| Formula | Symmetry | System | Functional | D(E) averaged from about 0.4 eV below to about 0.4 eV above E_F [states/eV per atom] |
|---|---|---|---|---|
| Pd5Al3 | P63/mcm | neutral Al vacancy defect (Vac_Al), 32-atom cell | PBEsol | 0.389 |